Calculated properties

Within DFT-r2SCAN, phenacite-type Ge3N4 ((11-20) plane strained biaxially by +1%) is found to have an energy relative to the unstrained cell of 2.600 meV/atom and a mean in-plane stress, positive in tension of 3.527 GPa.
Within rSCAN, KAgCl3 in R-3c (started as R3c) is found to have a density of states within about 0.2 eV of the Fermi level of 0.269 states/eV per atom and an energy relative to the R-3c structure of 0.00 meV/atom.